Calculated properties

formula  case  functional  remark  Arrhenius activation energy of molecular desorption at 250 °C [eV]  150 °C rate constant for desorption as the intact molecule, as log10(k/s⁻¹)  250 °C rate constant for desorption as the intact molecule, as log10(k/s⁻¹)  350 °C rate constant for desorption as the intact molecule, as log10(k/s⁻¹)
amorphous SiO2 with 4.1 OH per nm²  (1-ethyl-1,4-cyclohexadiene)(ethylbenzene)ruthenium adsorbed on a full inhibitor layer of bis(dimethylamino)dimethylsilane (bound by SiMe2(NMe2)2 + H* → SiC4H12N* + C2H7N; 2.1 per nm²), less one molecule per cell,, 1.45 nm² cell  transition-state theory on rev-vdW-DF2//r2SCAN+rVV10  not checked against measurements; one patch of a glass that a learned potential made; the reference layer relaxed to a lower form; the slab has a lower form; with estimated vibrations  0.85  8.9  10.9  12.2